Calculated properties

compound  case  method  remark  result
vapor-phase conversion of BF₃ and BCl₃ into BClF₂ and BCl₂F by exchange of ligands  -  PW6B95-D3(BJ)//ωB97X-D3(BJ)  not checked against measurements  ΔH of reaction at 298 K 5.2 kJ/mol
vapor-phase conversion of NbBr₅ to Nb(N(CH₃)₂)Br₄ by ligand exchange with SiH₃N(CH₃)₂ (byproduct SiH₃Br)  -  r²SCAN-D4//ωB97X-D3(BJ)  not checked against measurements  ΔH of reaction at 298 K -41.8 kJ/mol
gas-phase protolysis Pt(acac)2 + HCl → Pt(acac)Cl + Hacac  Hacac: acetylacetone (enol), acac: acetylacetonate  r²SCAN-D4//ωB97X-D3(BJ)  the same calculation in ωB97M-V missed its lab check on transition metals' reaction enthalpies  ΔH of reaction at 298 K 129.0 kJ/mol
gas-phase reaction CH3CH(CH3)CH(CH3)CH3 → CH3CH(CH3)CHCH3 + CH3  -  rev-vdW-DF2//PBE0-D3(BJ)  not checked against measurements  molar reaction enthalpy at 298 K 351.9 kJ/mol
gas-phase oxidative addition Ir(Me-amd)(CO)2 + H2 → IrH2(Me-amd)(CO)2  Me-amd: N,N'-dimethylacetamidinate  ωB97M-V//ωB97X-D3(BJ)  this method missed its lab check on transition metals' reaction enthalpies  ΔH of reaction at 298 K -28.7 kJ/mol; ΔGr at 1 bar and 100 °C 17.4 kJ/mol; ΔGr at 1 bar and 200 °C 30.0 kJ/mol; ΔGr at 1 bar and 300 °C 42.7 kJ/mol; ΔGr at 1 bar and 400 °C 55.5 kJ/mol
the gas-phase reaction ZnH(CF3) → Zn + CHF3  -  ωB97M(2)//PBE0-D3(BJ)  not checked against measurements  enthalpy change of the reaction at 298 K -41.6 kJ/mol
gas-phase silyl group transfer between TiCl₄ and Si₂H₆ producing Ti(SiH₃)Cl₃ and SiH₃Cl  -  CCSD(T)//ωB97X-D3(BJ)  not checked against measurements  ΔH of reaction at 298 K 68.1 kJ/mol
gas-phase reaction GaMe2(OiPr) + H2O → GaMe(OH)(OiPr) + CH4  -  PBE0-D3(BJ)  not checked against measurements  enthalpy change of the reaction at 298 K -66.6 kJ/mol; ΔS of reaction at T = 298 K and p = 1 bar -18 J/(mol K)
the gas-phase ligand exchange SiCl(CH3)3 + SiH2Cl2 → SiCl2(CH3)2 + SiH2ClCH3  -  PBE0-D3(BJ)//ωB97X-D3(BJ)  not checked against measurements  ΔH of reaction at 298 K -12.9 kJ/mol
the gas-phase reaction HN(CH3)2 + Si(OH)3(Si(OH)3) → SiH(OH)3 + Si(OH)3(N(CH3)2)  second reactant: a molecular model of an oxygen vacancy, which is an Si-Si bond; surface modeled: silica  PW6B95-D3(BJ)//ωB97X-D3(BJ)  not checked against measurements  ΔH of reaction at 298 K -88.3 kJ/mol
gas-phase oxygen transfer RhCp + N2O → RhOCp + N2  -  PBE0-D3(BJ)//ωB97X-D3(BJ)  the same calculation in ωB97M-V missed its lab check on transition metals' reaction enthalpies  ΔH of reaction at 298 K -227.5 kJ/mol
gas-phase reaction Ag(iPr-amd) + H2O → Ag(OH) + HiPr-amd  iPr-amd: N,N'-diisopropylacetamidinato  ωB97M-V//PBE0-D3(BJ)  not checked against measurements  enthalpy change of the reaction at 298 K 54.5 kJ/mol; ΔG (298 K, 1 bar) 47 kJ/mol; ΔG (500 K, 1 bar) 41 kJ/mol; ΔG (700 K, 1 bar) 35 kJ/mol
vapor-phase conversion of SiCl(CH₃)₃ and BH₃ into SiHCl(CH₃)₂ and BH₂CH₃ by exchange of ligands  -  ωB97M-V//ωB97X-D3(BJ)  not checked against measurements  ΔH of reaction at 298 K -2.9 kJ/mol; ΔGr at 1 bar and 100 °C -15.1 kJ/mol; ΔGr at 1 bar and 200 °C -18.2 kJ/mol; ΔGr at 1 bar and 300 °C -21.2 kJ/mol; ΔGr at 1 bar and 400 °C -24.2 kJ/mol
gas-phase proton-transfer reaction SiH(CH₃)₃ + HCOOH → SiH(CH₃)₂(OCHO) + CH₄  -  PW6B95-D3(BJ)//ωB97X-D3(BJ)  -  ΔH of reaction at 298 K -104.6 kJ/mol
the gas-phase reaction RuO4 + HOSiH2OSiH2OH → RuO3(OSiH2OSiH2OH)(OH)  second reactant: a molecular model of a pair of neighbouring silanols; surface modeled: silica  PBE0-D3(BJ)//ωB97X-D3(BJ) (ωB97X-V for some structures)  not checked against measurements; the new group bends back onto the metal, which a surface may not allow; a species has a lower, rearranged form  ΔH of reaction at 298 K 85.3 kJ/mol
vapor-phase conversion of SiH₂Cl₂ and OH into SiHCl₂ and H₂O by an abstraction mechanism  -  PW6B95-D3(BJ)//ωB97X-D3(BJ)  -  ΔH of reaction at 298 K -111.1 kJ/mol
vapor-phase conversion of MoOF₄ and Al(CH₃)₂Cl into MoOClF₃ and Al(CH₃)₂F by exchange of ligands  -  PBE0-D3(BJ)//ωB97X-D3(BJ)  not checked against measurements  ΔH of reaction at 298 K -4.1 kJ/mol
the gas-phase reaction SiCl3(CH2CH2CH3) + Si(O)(OSiH3)3 → SiCl3(CH2CHCH3) + Si(OH)(OSiH3)3  second reactant: a molecular model of a non-bridging oxygen, which is an Si-O radical; surface modeled: silica  ωB97M-V//ωB97X-D3(BJ)  not checked against measurements  ΔH of reaction at 298 K -104.1 kJ/mol; ΔGr at 1 bar and 100 °C -111.2 kJ/mol; ΔGr at 1 bar and 200 °C -113.6 kJ/mol; ΔGr at 1 bar and 300 °C -116.2 kJ/mol; ΔGr at 1 bar and 400 °C -119.0 kJ/mol
gas-phase abstraction Al(CH3CH(CH3)O)(CH3)2 + OH → Al(CH3CH(CH3)O)(CH2)(CH3) + H2O  -  PBE0-D3(BJ)//ωB97X-D3(BJ)  -  ΔH of reaction at 298 K -75.3 kJ/mol
the gas-phase reaction Si(CH3)2(N(CH3)2)2 + Si(OCH3)(OSiH3)3 → Si(CH3)2(OCH3)(N(CH3)2) + Si(OSiH3)3(N(CH3)2)  second reactant: a molecular model of a methoxy group; surface modeled: silica  r²SCAN-D4//ωB97X-D3(BJ)  not checked against measurements  ΔH of reaction at 298 K -5.3 kJ/mol
gas-phase reaction Mo(NEtMe)6 → MoH(NEtMe)5 + MeN=CHMe  -  r²SCAN-D4//PBE0-D3(BJ)  not checked against measurements  enthalpy change of the reaction at 298 K 119.1 kJ/mol
gas-phase reaction cyclo[C(CH2)CHCHCHCH] → cyclo[C(CH)CHCHCHCH] + H  -  r²SCAN-D4//PBE0-D3(BJ)  -  molar reaction enthalpy at 298 K 447.6 kJ/mol
gas-phase silyl group transfer between TiBr₄ and Si₂Cl₆ producing Ti(SiCl₃)Br₃ and SiBrCl₃  -  ωB97M-V//ωB97X-D3(BJ)  not checked against measurements  ΔH of reaction at 298 K 55.9 kJ/mol; ΔGr at 1 bar and 100 °C 51.0 kJ/mol; ΔGr at 1 bar and 200 °C 49.8 kJ/mol; ΔGr at 1 bar and 300 °C 48.6 kJ/mol; ΔGr at 1 bar and 400 °C 47.5 kJ/mol
gas-phase reaction SiH3(CH2tBu) → SiH2 + neopentane  -  ωB97M-V//PBE0-D3(BJ)  -  enthalpy change of the reaction at 298 K 213.4 kJ/mol; ΔG (298 K, 1 bar) 173 kJ/mol; ΔG (500 K, 1 bar) 144 kJ/mol; ΔG (700 K, 1 bar) 116 kJ/mol